Simulation summary

Crystal; Space group; Case; Functional; Theoretical energy gap [eV]
Mo8 Nb1 W2; C2/m; -; TM; 0.00
CaTiPb2O6; P4mm; +0.75% biaxial strain in the (001) plane; DFT-HSE06; 1.67
Sn2SeTe; Pmn21; -; r2SCANh; 0.96
Cu6 Sn1; R-3m; -; DFT-HSE06; 0.00